When GaAs (F-43m) with a substitutional phosphorus concentration of 1.4×10²¹ cm⁻³ (6.25% of the arsenic sublattice) (periodic array of neutral dopants, at the undoped r2SCAN lattice, no spin-orbit coupling) is calculated with HSE06 on r²SCAN geometries (remark: not checked against measurements), the number of mobile carriers per dopant in the bands of the host is 0.00, the theoretical band gap of the pristine host is 1.300 eV and the energy separation of filled and empty bands in the doped crystal at the calculated k-points is 1.322 eV.